Calculated properties

Formula & System & Theory & Remark & Result \\
\hline
ZrCl4 on OH/H-terminated Si(100)-(2×1), one of each per dimer, with the OH groups all on one side of the dimer row & 0.85 intact molecules per nm² & rev-vdW-DF2//r2SCAN+rVV10 & not checked against measurements & Ead (negative values indicate attraction to the surface) -1.06 eV \\
C2H4 on Si-terminated NiSi2(111) & - & RPBE//rev-vdW-DF2 & the same calculation in rev-vdW-DF2 missed its lab check & adsorption energy, with more negative values meaning stronger binding -0.57 eV; ΔEf [CH4(g)/H2(g) reference] 1.86 eV \\
CH3Br adsorbed on Mo(110) & - & rev-vdW-DF2 & this method missed its lab check & adsorption energy, with more negative values meaning stronger binding -0.93 eV; ΔEf (vs. CH4(g), HBr(g), H2(g)) -0.17 eV \\
SiH4/α-Al2O3(0001), hydroxylated (terminal OH: 5.1 nm⁻², bridging OH: 5.1 nm⁻²) & 0.73 intact molecules per nm² & ωB97M-V//r2SCAN+rVV10 & not checked against measurements & Ead (negative values indicate attraction to the surface) -0.30 eV \\
PH3 adsorbed on a free sheet of graphene & coverage 0.77 per nm², intact & r2SCAN+rVV10 & not checked against measurements & Ead (negative values indicate attraction to the surface) -0.19 eV \\
Pt(MeCp)Me3 adsorbed on Si0.5Ge0.5(100)-(2×1), with one H on each dimer atom & 0.82 intact molecules per nm² & rev-vdW-DF2//r2SCAN+rVV10 & not checked against measurements; one random arrangement of the alloy & Ead (negative values indicate attraction to the surface) -0.50 eV \\
adsorbed Si2Cl6 on Si-terminated C54-TiSi2(111) & - & optB88-vdW//rev-vdW-DF2 & the same calculation in rev-vdW-DF2 missed its lab check & adsorption energy, with more negative values meaning stronger binding -0.65 eV; ΔEf (vs. HCl(g), SiH4(g), H2(g)) -5.56 eV \\
HI adsorbate on Si-terminated CoSi2(111) bearing 7.2 I atoms nm⁻² & simulation cell of 1.12 nm² in the surface plane & rev-vdW-DF2 & this method missed its lab check on clean surfaces & adsorption energy, with more negative values meaning stronger binding -0.41 eV \\
H2 adsorbed on Al/Ni-terminated NiAl(110) & - & optB88-vdW//rev-vdW-DF2 & the same calculation in rev-vdW-DF2 missed its lab check & adsorption energy, with more negative values meaning stronger binding -0.05 eV \\
HF on m-HfO2(-111) bearing 2.3 singly coordinated OH, 2.3 bridging OH and 2.3 molecular H2O per nm² & 0.76 intact molecules per nm² & r2SCAN+rVV10 & not checked against measurements; at best metastable, as a reacted form is lower in r2SCAN+rVV10 & Ead (negative values indicate attraction to the surface) -0.81 eV \\
CO/InP(110) adsorption system with a bare substrate & 0.68 intact molecules per nm² & RPBE-D3//r2SCAN+rVV10 & the same calculation in r2SCAN+rVV10 missed its lab check & Ead (negative values indicate attraction to the surface) -0.25 eV \\
Zn(iPr)2 adsorbed on α-cristobalite SiO2(101) with 4.9 single silanols per nm² & coverage 0.61 per nm², intact & HSE06-D3//r2SCAN+rVV10 & the same calculation in r2SCAN+rVV10 missed its lab check & Ead (negative values indicate attraction to the surface) -0.78 eV \\
O2 adsorbed on fluorinated rutile TiO2(110) with 5.2 terminal and 5.2 bridging F per nm² & 0.87 intact molecules per nm² & HSE06-D3//r2SCAN+rVV10 & not checked against measurements; depends on the slab's thickness; the surface is metastable, as it has a lower form & Ead (negative values indicate attraction to the surface) -0.10 eV \\
SiH2(NHtBu)2 adsorbed on bare rutile SnO2(110) & 0.58 intact molecules per nm² & r2SCAN+rVV10 & not checked against measurements; depends on the slab's thickness; at best metastable, as a reacted form is lower in r2SCAN+rVV10 & Ead (negative values indicate attraction to the surface) -2.61 eV \\
SiCl4 adsorbed on Ge(111), with one Cl on each top Ge atom & coverage 0.80 per nm², intact & rev-vdW-DF2//r2SCAN+rVV10 & not checked against measurements & Ead (negative values indicate attraction to the surface) -0.27 eV \\
AlH3(NMe3) adsorbed on bare Ir(111) & 0.98 intact molecules per nm² & r2SCAN+rVV10 & this method missed its lab check; at best metastable, as a reacted form is lower in r2SCAN+rVV10 & Ead (negative values indicate attraction to the surface) -0.47 eV \\